{"formula": "amorphous SiO2 with 4.1 OH per nm²", "case": "reaction [C4H10O3P]* + Ru(dmbd)(CO)3 → [C4H10O3P]Ru(dmbd)(CO)2* + CO (Ru(dmbd)(CO)3 = tricarbonyl(2,3-dimethylbutadiene)ruthenium) at a full inhibitor layer of butylphosphonic acid (bound by BuPO3H2 + OH* → PC4H10O3* + H2O; 3.4 per nm²), 1.45 nm² cell, gas at 10 Pa", "xc": "transition-state theory on ωB97M-V//r²SCAN+rVV10", "remark": "not checked against measurements; an unconfirmed saddle; one patch of a glass that a learned potential made; the slab has a lower form; with estimated vibrations", "Arrhenius E_a of the reaction from the adsorbed state at 250 °C [eV]": 1.31, "log10 of the first-order rate constant for reaction of the adsorbed species, in s⁻¹, at 250 °C": 1.0, "log10 k_r (reverse reaction, k_r in s⁻¹) at 250 °C": 8.9, "base-10 logarithm of the reactive sticking coefficient, 250 °C": -11.6}